Crystal	Symmetry	System	Functional	Density of states within about 0.4 eV of the Fermi level [states/eV per atom]
Ca4Cu	Pm-3m	Pd substituting for Cu, 1 in 8	r²SCAN	0.921
tetragonal La2AgZn3Ga4	P-4m2	neutral zinc vacancy (VZn) (4-fold site), 30-atom cell	r²SCAN	0.431
tetragonal Zr4PtAg	P4/mmm	neutral platinum antisite on the silver site (PtAg), 24-atom cell	HSE06	0.492
Ti2CuAl	P3m1	neutral Al vacancy (next to 6 Al, 3 Cu and 3 Ti), 32-atom cell	PBEsol	0.996
monoclinic Y2Pd2Ga3	C2/m	-	r²SCAN	0.544
PtTa2Se6	-	freestanding sheet	r²SCAN	0.158
tetragonal CaLa4Te5	I4/mmm	neutral lanthanum antisite on the tellurium site (LaTe) (next to 4 Ca and 2 La), 50-atom cell	r²SCAN	0.635
tetragonal Mg2Pd9Au	P4/mmm	-	r²SCAN	0.821